Simulation summary

- Au4GeSb3 (space group Pm-3m), point defect Ni_Au (next to 6 Sb), substituted fraction x = 1/16: r2SCAN+rVV10 (remark: doubtful) ΔE_sub -0.20 eV
- Zn3STe2 (space group C222), point defect Cd_Zn (next to 4 Te), substituted fraction x = 1/12: r²SCAN ΔE_sub 0.18 eV
- La2Pt4PdGa3 (space group C222), Sn substituting for Ga (8-fold site), 1 in 9: r²SCAN ΔE_sub -0.01 eV
- LaYAl2 (space group P4/mmm), Ge substituting for Al, 1 in 16: r²SCAN ΔE_sub -0.59 eV
- MgZn3S2Te2 (space group Pm), Se substituting for S (next to 1 Mg and 3 Zn), 1 in 8: LDA (remark: doubtful: it includes the strain energy of another functional's geometry) ΔE_sub 0.40 eV
- ZrNbW4 (space group F-43m), point defect Sc_Zr, substituted fraction x = 1/4: MS1 (remark: doubtful: it includes the strain energy of another functional's geometry) ΔE_sub 0.19 eV
- Heusler TiCo2Al, point defect Sc_Ti, substituted fraction x = 1/8: r2SCAN+rVV10 ΔE_sub 0.68 eV
- L12 VRh3, point defect Y_V, substituted fraction x = 1/8: HSE06 ΔE_sub -0.28 eV
- Mg2CdHgSe4 (space group P3m1), point defect In_Cd, substituted fraction x = 1/4: HSE06 (remark: doubtful: it includes the strain energy of another functional's geometry) ΔE_sub 0.97 eV
- YSc4InN6 (space group Pm), point defect Pb_Sc (site 2 of 4), substituted fraction x = 1/16: GGA-PBEsol ΔE_sub 6.78 eV
- MgZr5In6 (space group P-1), point defect Sc_Zr (next to 8 In, 1 Mg and 3 Zr), substituted fraction x = 1/10: r²SCAN ΔE_sub -0.24 eV
- spinel Mg2SiO4, point defect Co_Si, substituted fraction x = 1/8: r2SCAN+rVV10 ΔE_sub 6.69 eV
- hexagonal-diamond Ge, point defect Fe_Ge, substituted fraction x = 1/48: r2SCAN+rVV10 ΔE_sub 2.33 eV
- La4Sn3 (space group I-43d), Al substituting for Sn, 1 in 12: SevenNet-0 (machine-learned potential) ΔE_sub 1.39 eV
- Pd2NiSn4 (space group R-3m), point defect Ga_Sn (7-fold site), substituted fraction x = 1/16: PET-OMAD-S (machine-learned potential) ΔE_sub -0.12 eV
- Hg2Zn3Se3Te2 (space group Cm), point defect In_Zn (site 1 of 3), substituted fraction x = 1/9: GGA-PBEsol ΔE_sub 0.91 eV
- Rb2TiCl4Br2 (space group I4/mmm), point defect Se_Cl, substituted fraction x = 1/16: GGA-PBEsol ΔE_sub 2.67 eV
- Nb5Mo (space group P4/mmm), point defect Ti_Nb (site 1 of 3), substituted fraction x = 1/20: GGA-PBEsol ΔE_sub 0.18 eV
- LaPd4Ag2 (space group I4/mmm), point defect Au_Ag, substituted fraction x = 1/8: HSE06 ΔE_sub -0.34 eV
- InAl5As2Sb4 (space group P3m1), point defect Se_Sb (site 3 of 4), substituted fraction x = 1/12: GGA-PBEsol (remark: doubtful) ΔE_sub -0.35 eV
- mullite-type Bi2Fe4O9, point defect Cl_O (site 1 of 4), substituted fraction x = 1/18: MS-B86bl (remark: not the ground state; doubtful: it includes the strain energy of another functional's geometry) ΔE_sub 1.47 eV
- Ga4AlN3P2 (space group C2), point defect Zn_Ga (4-fold site), substituted fraction x = 1/12: r²SCAN ΔE_sub 1.41 eV
- Zr5AgSn3 (space group P63/mcm), Cd substituting for Ag, 1 in 4: r²SCAN ΔE_sub -0.06 eV
- Nb4Al2CN (space group P-3m1), point defect Ti_Nb (next to 3 C), substituted fraction x = 1/16: r²SCAN ΔE_sub -0.62 eV
- Bi3TeSe3 (space group P21/m), point defect Pb_Bi (next to 4 Se and 2 Te), substituted fraction x = 1/12: SCAN+rVV10 (remark: doubtful: it includes the strain energy of another functional's geometry) ΔE_sub -0.68 eV
- Be2Ge2P3As (space group C2), point defect Ga_Be, substituted fraction x = 1/8: r²SCAN ΔE_sub 1.01 eV
- TiTaGe (space group I4/mmm), point defect Nb_Ta, substituted fraction x = 1/10: HSE06 ΔE_sub -0.23 eV
- FeCo2Ga (space group Fm-3m), W substituting for Ga, 1 in 8: PET-OMat-S (machine-learned potential) ΔE_sub 1.51 eV
- Hf3Si2 (space group P4/mbm), point defect Cd_Hf (6-fold site), substituted fraction x = 1/18: r2SCAN+SOC (remark: doubtful: it includes the strain energy of another functional's geometry) ΔE_sub 3.09 eV
- Hf3ZnGa3 (space group C2/m), Ge substituting for Ga (next to 1 Ga, 5 Hf and 3 Zn), 1 in 18: LDA (remark: doubtful: it includes the strain energy of another functional's geometry) ΔE_sub -0.10 eV
- GeAs2Te4 (space group R-3m), Re substituting for Te (3-fold site), 1 in 16: PET-OMat-S (machine-learned potential) (remark: doubtful: it includes the strain energy of another functional's geometry) ΔE_sub 1.58 eV
- CaNi4Si6 (space group I-42m), point defect Zn_Si (8-fold site), substituted fraction x = 1/18: PET-OMAD-S (machine-learned potential) ΔE_sub -0.20 eV